{"formula": "KAgC2O5", "sg": "C2/c", "xc": "r2SCANh", "calculated E_gap [eV]": 3.92}
{"formula": "Ba2ZnGe2OS6", "sg": "P-421m", "xc": "r²SCAN", "calculated E_gap [eV]": 2.65}